Calculated properties

Within r2SCAN+U, V2Ga4O9 (#12) (temperature: 300) (remark: without scattering by spins) is found to have a largest eigenvalue of κ_lat (r2SCAN+U, phonon BTE, T = 300 K) of 18.71 W m-1 K-1, a r2SCAN+U BTE mean phonon thermal conductivity at 300 K neglecting phonon-isotope scattering of 14.57 W m-1 K-1, a BTE-calculated LTC along the a axis at 300 K using r2SCAN+U of 11.98 W m-1 K-1, a r2SCAN+U phonon thermal conductivity in the b direction at 300 K from the Boltzmann transport equation of 18.71 W m-1 K-1 and a lattice thermal conductivity along the c axis at 300 K (BTE, r2SCAN+U) of 12.71 W m-1 K-1.
Within HSE06 hybrid DFT, ZrThBa2O6 (#12) is found to have a calculated band gap of 5.4 eV.